DFT results

Compound & Case & Theory & Remark & Monolayer thickness (from the uncoated surface's top atom to the molecules', not counting H) [Å] \\
\hline
clean Ta(110) & ordered monolayer of the phosphonic acid C11H25O3P (R-PO(OH)2 → RPO3H* + ½ H2, R = undecyl), surface density 5.21 molecules per nm², 2 in each cell & rev-vdW-DF2 & this kind of calculation missed its lab check & 16.0 \\